Simulation summary

crystal, space group, system, theory, remark, total energy with respect to the face-centered cubic phase [meV/atom]
hcp elemental lead, P63/mmc, initialized in the C2/m phase, HSE12s, doubtful: it includes the strain energy of another functional's geometry, 22.06